Computed values

When rhombohedral SnTiNiCoO6 [R3] is calculated with rigid-ion Morse (force field), the volume is 10.9 Å³/atom.

When tetragonal dinickel boride [I4/mcm] is calculated with AM05, the density of states N(E) averaged over approximately EF ± 0.4 eV is 0.614 states/eV per atom.

When the (11-20) facet of trigonal Ga2InAsSb2 [P3m1] (4.4 Å thin film) is calculated with BLYP, the calculated minimum vertical band gap is 1.470 eV.

We ran GGA-PBE on a (001) slab of magnesium telluride (~12 Å thick, outermost Te replaced by Se) and found that its valence band maximum below the vacuum level is 4.85 eV.